## rhombohedral InGa4PSb4 (space group R3m), neutral gallium interstitial, 30-atom supercell, referenced to the pure elements
r2SCAN-L results
remark: doubtful: it includes the strain energy of another functional's geometry
defect formation energy: 1.78 eV

## Sc3Ru2NiSn3, slab model of the (10-10) surface, ~13 Å thick, indexed on the ordered crystal's axes
DFT-PBEsol results
electronic density of states near the Fermi level (within about 0.2 eV): 0.821 states/eV per atom